DFT results

MgHf2S4 [C2/m] by r²SCAN+rVV10 → calculated band gap 0.00 eV
Nb2VAu [P4/mmm] by r²SCAN+SOC → density of states within about 0.2 eV of the Fermi level 0.857 states/eV per atom, mean Fermi velocity 3.744 10⁵ m/s
hexagonal InGaO3 [P6_3/mmc], Ir incorporated on the In sublattice, 1/8 substitution by DD-r²SCANH → calculated gap between filled and empty levels 2.634 eV
NbPd [P4/mmm], (110) face, thickness t = 11.8 Å by DFT-LDA → work function 4.59 eV
W4S6TeSe [Pm] by r²SCAN+D3(BJ) → density 8.157 g/cm³, mean distance to the nearest neighbour 2.438 Å, lattice constant a 5.569 Å, lattice constant b 3.229 Å, lattice constant c 12.85 Å, β of the conventional cell 91.16 °
NaLi2Sb [Fm-3m] by HISS+SOC → calculated smallest direct gap 2.660 eV
Mg2CoSn [P6_3/mmc], (0001) face, thickness t = 8.6 Å by DFT (PBEsol) → density of states within about 0.2 eV of the Fermi level 0.474 states/eV per atom
Pd3Ag [Pm-3m], (111) face, thickness t = 9.0 Å by vdW-DF-cx (remark: doubtful: it includes the strain energy of another functional's geometry) → surface energy 1.72 J/m²
YNi2In [P63/mmc], neutral Ni-on-In antisite, 32-atom cell, from the pure elements by DFT (PBEsol) → formation energy 0.97 eV
Y9ZrIn6 [P1], middle dopant–dopant configuration by HSE06 hybrid DFT → density of states within about 0.4 eV of the Fermi level 0.640 states/eV per atom
V2Mn3CoSi2 [R3m] by PET-OMat-S (machine-learned potential) → volume 11.2 Å³ per atom
VCuAl [I4mm], neutral vacant vanadium site, 27-atom cell, μi = μi(pure element) by DFT (PBEsol) → formation energy 1.82 eV
BeHg3S4 [P-43m] by DFT (PBEsol) → onset of strong absorption (10 per μm) 2.056 eV, reflectance at 589 nm 31.14 %, refractive index at 589 nm 3.441, extinction coefficient at 589 nm 0.517, refractive index at 193 nm 2.157, extinction coefficient at 193 nm 1.524
Sc2SiS, (11-20) film, about 7 Å thick ({110} on the underlying cubic axes) by mTASK → work function 3.44 eV
Co3Si2Ge [P-3m1] by DFT-LDA → calculated band gap 0.00 eV
Sr2MgAu3Al4 [C222], Tl incorporated on the Al sublattice (site 1 of 3), 1/12 substitution by r2SCAN meta-GGA → substitution energy 0.96 eV
Y4C5 [Pbam], Ge substituting for C (site 3 of 3), 1 in 20 by DFT (PBEsol) → substitution energy 1.92 eV
In3Ga2Al3N8 [Cmm2], Zn substituting for Ga (site 2 of 2), 1 in 4 by HSE06 hybrid DFT → calculated widest gap near the Fermi level 1.389 eV, calculated gap between filled and empty levels 0.000 eV, net spin moment of the cell 1 μB, largest spin moment on one atom 0.198 μB
Y8C4Bi [C2/m], neutral vacant C site (site 1 of 2), 26-atom cell, μi = μi(pure element) by OFR2 (remark: doubtful: it includes the strain energy of another functional's geometry) → formation energy 1.35 eV
Zr5BN4 [I4/m], neutral vacant Zr site (next to 1 B and 5 N), 30-site supercell by OFR2 → density of states within about 0.4 eV of the Fermi level 0.232 states/eV per atom
Ti3TaMn2, (101)-oriented film, slab thickness of about 11 Å, indexed in the ordered cell, Mn atoms nearest the surface replaced with Re by DFT (PBEsol) → density of states within about 0.2 eV of the Fermi level 0.932 states/eV per atom
Y10Sn3As3 [P-62m], neutral antisite Sn on the As sublattice, 32-atom cell, μi = μi(pure element) by MACE-MPA-0 (machine-learned potential) → formation energy 0.84 eV
CrAlSe3 [P21/m], sheet, 2 layers by TASK → electron affinity 5.15 eV
BeZnTe2 [P3m1], (11-20) face, thickness t = 10.3 Å by HSE06 hybrid DFT → calculated smallest direct gap 3.116 eV
Ta2TiO6 [P42/mnm], neutral Ti vacancy, 36-atom cell, from the pure elements by MACE-MPA-0 (machine-learned potential) → formation energy 1.27 eV
K3NaNb4O12 [Im-3m] by mBJ (remark: doubtful) → electron effective mass 0.50 electron masses
ferroelectric LiTaO3 [R3c], P substituting for O, 1 in 24 by DFT (PBEsol) → substitution energy 7.56 eV
TiPo [P6_3/mmc], (10-10) face, thickness t = 12.9 Å by r²SCAN+SOC → density of states within about 0.2 eV of the Fermi level 0.883 states/eV per atom
Ca2Ti3O8 [C2/m], (110) surface, 10.4 Å film by r²SCAN+D3(BJ) → calculated smallest direct gap 3.388 eV
VSe5, sheet by TM → work function 4.37 eV
Ti4AlSiN2 [P-6m2], (11-20) face, thickness t = 5.9 Å by r2SCAN meta-GGA → density of states within about 0.2 eV of the Fermi level 0.543 states/eV per atom
SbS2 [C2/m] by rVV10 → calculated smallest direct gap 1.143 eV